r2SCAN+D3(BJ) gives a neutral Ga vacancy (site 7 of 8) in Ga8PAs4Sb3 in R3m (48-atom cell) a maximum spin magnetic moment on a single atom of 0.324 Bohr magnetons. EV93 gives Mo replacing Cu in stannite Cu₂CdSiTe₄ (sublattice concentration 1/8) a maximum spin magnetic moment on a single atom of 0.482 Bohr magnetons. LDA+U gives Zn₂CrAl₃O₈ in R-3m a maximum spin magnetic moment on a single atom of 2.967 Bohr magnetons. r2SCAN+D3(BJ)-ATM predicts that Re replacing Ga in InGaZnO₄ in R3m (sublattice concentration 1/4) (remark: doubtful: differences from other cells or methods may come from unequal k-meshes, smearings or other settings) has a maximum spin magnetic moment on a single atom of 2.011 Bohr magnetons. r²SCAN gives Cs₄CdNi₃F₁₂ in R-3m a maximum spin magnetic moment on a single atom of 1.747 Bohr magnetons. SOGGA predicts that the (110) surface of MnFe5Ni4 in P4mm (6.9 Å film) has a maximum spin magnetic moment on a single atom of 3.796 Bohr magnetons. r2SCAN+D3(BJ) gives Be replacing Se (site 1 of 2) in γ-InSe in R3m (sublattice concentration 1/14) (remark: doubtful) a maximum spin magnetic moment on a single atom of 0.401 Bohr magnetons. WC predicts that BaCuCoF₆ in C2 has a maximum spin magnetic moment on a single atom of 2.724 Bohr magnetons.